When lead incorporated on the tin sublattice (PbSn) (site 3 of 3) in As6 Bi2 Sn3 in Cm, no. 8 (1 out of 9) is calculated with SOGGA (remark: doubtful: it includes the strain energy of another functional's geometry), the ΔE_sub is 0.2 eV.
We ran vdW-DF-C09 on arsenic incorporated on the nitrogen sublattice (AsN) in nickel cyanamide in Cmcm, no. 63 (1 out of 16) (remark: doubtful: it includes the strain energy of another functional's geometry) and found that its ΔE_sub is 3.3 eV.
When indium incorporated on the silicon sublattice (InSi) in Ge1 Si1 Zr3 in C2/m, no. 12 (1 out of 6) is calculated with GGA-PBEsol, the ΔE_sub is 2.1 eV.
We ran HSE06 on rhenium incorporated on the tungsten sublattice (ReW) in Cr1 Mo2 W1 in P4mm, no. 99 (1 out of 8) and found that its ΔE_sub is -0.1 eV.
We ran HSE06 on cobalt incorporated on the chromium sublattice (CoCr) in Cr2 Mg1 Te4 in I41/amd, no. 141 (1 out of 8) (remark: doubtful: it includes the strain energy of another functional's geometry) and found that its ΔE_sub is 1.3 eV.
When iron incorporated on the cobalt sublattice (FeCo) in Co2 Pt1 Y5 in Fmmm, no. 69 (1 out of 8) is calculated with MACE-MPA-0 (machine-learned potential), the ΔE_sub is 0.5 eV.
We ran HSE06 on indium incorporated on the platinum sublattice (InPt) in platinum ditelluride in P-3m1, no. 164 (1 out of 9) (remark: doubtful: it relaxed to a cell whose proportions differ from the given one's by over 8%) and found that its ΔE_sub is 1.1 eV.
When hydrogen incorporated on the oxygen sublattice (HO) (1-fold site) in trisilver arsenate in R3c, no. 161 (1 out of 16) is calculated with LDA (remark: doubtful: it includes the strain energy of another functional's geometry), the ΔE_sub is 2.7 eV.
When In substituting for Cd in FrCdCl3 in Pm-3m (1 in 8) is calculated with GGA-PBEsol, the ΔE_sub is 0.3 eV.
We ran HSE06 on Lu substituting for Y in LaY2Pd9 in P4/mmm (1 in 4) and found that its ΔE_sub is -0.1 eV.
When silicon incorporated on the arsenic sublattice (SiAs) (site 1 of 6) in As6 Ga5 In2 P1 in Cm, no. 8 (1 out of 18) is calculated with GGA-PBEsol (remark: doubtful), the ΔE_sub is 1.2 eV.
We ran HSE06 on As substituting for Te (site 2 of 5) in Cd3Hg2Te5 in Cm (1 in 15) (remark: doubtful: it includes the strain energy of another functional's geometry) and found that its ΔE_sub is 1.7 eV.